According to r²SCAN+rVV10, a Cl atom (bonded to 3 Ru of the surface) of reacted HfCp2Cl2 (split into C10H10ClHf (on Ru) and Cl (on Ru)) on clean Ru(0001) (0.99 nm⁻² coverage) (remark: other products may be lower) has a shortest Cl–Ru_surf bond distance of 2.50 Å, a maximum bond length r<sub>max</sub>(Cl–Ru_surf) of 2.51 Å and a perpendicular height above the outermost heavy atom of the adsorbate-free substrate of 2.0 Å.